| Compound | Space group | Functional | Calculated bandgap energy [eV] |
|---|---|---|---|
| Rb4RuO4 | C2/m | evGW0@r2SCAN | 2.64 |